Calculated properties

r2SCAN+SOC predicts that a neutral gallium antisite on the zinc site in tetragonal LaZnGa₃ in I4mm, #107 (25-atom supercell) has a near-Fermi-level density of states (DOS, window half-width ≈ 0.4 eV) of 0.254 states/eV per atom.
HSE12s predicts that trigonal Ti₃Ta₄NbC₄ in P3m1, #156 has a near-Fermi-level density of states (DOS, window half-width ≈ 0.4 eV) of 0.461 states/eV per atom.
SOGGA predicts that a neutral interstitial hydrogen atom in tetragonal Ba₃Ga₂ in P4/mbm, #127 (40-atom supercell) has a near-Fermi-level density of states (DOS, window half-width ≈ 0.4 eV) of 1.200 states/eV per atom.
OFR2 predicts that a neutral vacant molybdenum site (site 2 of 2) in trigonal WMo₂SnS₈ in P3m1, #156 (36-atom supercell) has a near-Fermi-level density of states (DOS, window half-width ≈ 0.4 eV) of 0.140 states/eV per atom.
vdW-DF2 gives cadmium on the indium site (4-fold site) in monoclinic Sr₂Pd₂In₃ in C2/m, #12 (on 1 of 12 sublattice sites) a near-Fermi-level density of states (DOS, window half-width ≈ 0.4 eV) of 0.521 states/eV per atom.
r2SCAN gives a neutral copper antisite on the silicon site (next to 6 Cu and 3 Mg) in trigonal MgCuSi in P31m, #157 (27-atom supercell) a near-Fermi-level density of states (DOS, window half-width ≈ 0.4 eV) of 0.343 states/eV per atom.
rev-vdW-DF2 gives LaAg2Si2 in I4/mmm a near-Fermi-level density of states (DOS, window half-width ≈ 0.4 eV) of 0.261 states/eV per atom.
SOGGA gives tetragonal Pt₂AgSe₄ in I4₁/amd, #141 a near-Fermi-level density of states (DOS, window half-width ≈ 0.4 eV) of 0.444 states/eV per atom.
PBEsol gives iron on the manganese site in tetragonal MnIr₂Co in P4/mmm, #123 (on 1 of 8 sublattice sites) a near-Fermi-level density of states (DOS, window half-width ≈ 0.4 eV) of 1.116 states/eV per atom, a spin polarisation in the vicinity of the Fermi level of 35.98 %, a M_tot per cell of 16.2 μB and a maximum local spin moment of 2.420 μB.
mBEEF gives molybdenum on the hafnium site (site 3 of 5) in trigonal Hf₅ZrC₃N₃ in P3m1, #156 (on 1 of 15 sublattice sites) a near-Fermi-level density of states (DOS, window half-width ≈ 0.4 eV) of 0.218 states/eV per atom.
HSE06 predicts that gallium on the germanium site in hexagonal Mg₄Ir₂GeSi in P6̄m2, #187 (on 1 of 4 sublattice sites) has a near-Fermi-level density of states (DOS, window half-width ≈ 0.4 eV) of 0.252 states/eV per atom.
vdW-DF3-opt1 predicts that a neutral Sc vacancy in ScPdIn5 in P4/mmm (28-atom cell) has a near-Fermi-level density of states (DOS, window half-width ≈ 0.4 eV) of 0.378 states/eV per atom.
optB88-vdW predicts that copper on the gold site in tetragonal BaYAu₂ in P4/mmm, #123 (on 1 of 16 sublattice sites) has a near-Fermi-level density of states (DOS, window half-width ≈ 0.4 eV) of 0.740 states/eV per atom.
rVV10 predicts that tetragonal ZrFe₄Si₂ in P4₂/mnm, #136 has a near-Fermi-level density of states (DOS, window half-width ≈ 0.4 eV) of 0.915 states/eV per atom, a spin polarisation in the vicinity of the Fermi level of -5.07 % and a maximum local spin moment of 0.810 μB.
PBEsol gives Hf5Fe2Au in I4/mcm a near-Fermi-level density of states (DOS, window half-width ≈ 0.4 eV) of 0.901 states/eV per atom.
PBEsol gives a neutral Pt interstitial in Pt2NiCuAl6 in P3m1 (30-atom cell) a near-Fermi-level density of states (DOS, window half-width ≈ 0.4 eV) of 0.216 states/eV per atom.